Q: What does PET-OMAD-S (machine-learned potential) give for Cu12Zn3Sn in P4/mmm?
A: The Hill-averaged shear modulus GH is 45.43 GPa, the E_VRH is 122.3 GPa, the elastic modulus C11 is 167.2 GPa, the elastic modulus C12 is 108.8 GPa, the elastic modulus C13 is 119.5 GPa and the elastic modulus C33 is 160.3 GPa.

Task: estimate the PET-OMat-S (machine-learned potential) result for TaCo2Al5 in I4/mmm.
Answer: Hill-averaged shear modulus GH 93.35 GPa, E_VRH 229.3 GPa, elastic modulus C11 259.1 GPa, elastic modulus C12 81.49 GPa, elastic modulus C13 91.80 GPa and elastic modulus C33 220.2 GPa

Q: What does PET-OMat-S (machine-learned potential) give for CdAl2O4 in Imma (cell parameters taken from CdFe2O4)?
A: The Hill-averaged shear modulus GH is 55.85 GPa, the E_VRH is 141.0 GPa, the Poisson's ratio (Voigt–Reuss–Hill average) is 0.263, the polycrystalline P-wave velocity is 6.247 km/s, the polycrystalline transverse sound velocity is 3.545 km/s and the elastic Debye temperature θD is 508.4 K.

Task: estimate the SevenNet-0 (machine-learned potential) result for CoRhAl6 in R3m.
Answer: Hill-averaged shear modulus GH 28.05 GPa, E_VRH 76.45 GPa, elastic modulus C11 156.8 GPa, elastic modulus C12 95.75 GPa, elastic modulus C13 62.37 GPa and elastic modulus C33 109.2 GPa

Q: What does PET-OMAD-S (machine-learned potential) give for Ca5PdAg4 in P4/mmm?
A: The Hill-averaged shear modulus GH is 20.81 GPa, the E_VRH is 53.96 GPa, the elastic modulus C11 is 66.22 GPa, the elastic modulus C12 is 33.78 GPa, the elastic modulus C13 is 33.50 GPa and the elastic modulus C33 is 64.20 GPa.

Task: estimate the r2SCAN+rVV10 result for ZnCoTe2 in P-4m2.
Answer: Hill-averaged shear modulus GH 13.27 GPa, E_VRH 33.10 GPa, highest Gamma-point phonon wavenumber of the calculated cell 225.5 cm-1, maximum site-projected spin moment 2.184 μB and Poisson's ratio (Voigt–Reuss–Hill average) 0.247

Task: estimate the SevenNet-0 (machine-learned potential) result for MnFe5Co6 in Cmmm (remark: doubtful: it relaxed to a cell whose proportions differ from the given one's by over 8%).
Answer: Hill-averaged shear modulus GH 52.94 GPa, E_VRH 137.3 GPa, Poisson's ratio (Voigt–Reuss–Hill average) 0.296, polycrystalline P-wave velocity 4.583 km/s, polycrystalline transverse sound velocity 2.466 km/s and elastic Debye temperature θD 369.3 K

Q: What does PET-MAD-S 1.6 (machine-learned potential) give for In2Ga3N5 in R3m?
A: The Hill-averaged shear modulus GH is 77.84 GPa, the E_VRH is 201.4 GPa, the elastic modulus C11 is 284.4 GPa, the elastic modulus C12 is 103.8 GPa, the elastic modulus C13 is 85.13 GPa and the elastic modulus C33 is 351.0 GPa.